First-principles data

At the r²SCAN+rVV10 level, the (110) facet of SrCaHf2O6 (space group P42/nmc) shows an E_surf of 1.7 J/m².

At the r²SCAN level, the (131) facet of Na2InCr2S6 (space group C2/m) (slab: large) shows a H adsorption energy (r2SCAN) of -0.84 eV, a r2SCAN Ead(OH) of 0.63 eV and a r2SCAN adsorption energy of H relative to that of OH of -1.47 eV.

At the r²SCAN level, the (107) facet of AcSnGe (space group I41md) shows an E_surf of 0.6 J/m².

At the r²SCAN level, the (101) facet of CuAl2PN4 (space group I-42m) (remark: may be polar) shows an E_surf of 2.6 J/m².

According to r²SCAN, Co3Ni4ZnGa4 (space group P-3m1) has a theoretical density of 8.90 g/cc, an energy above the lowest-energy combination of other phases of 45 meV per atom, an energy of cohesion of 4.05 eV per atom and a total density of states (TDOS) at EF of 0.56 per eV per atom.

According to TASK, MgPtAl2O6 (space group R3) has a calculated offset of the lowest direct gap above the band gap from the TASK meta-GGA of 0.06 eV.

At the r²SCAN level, the (001) facet of Ni5GeTe2 (space group I4/mmm) shows an E_surf of 0.1 J/m².

According to r²SCAN, BiRh4Te7 (space group R3) has a magnetic moment of 0.0 Bohr magnetons per atom.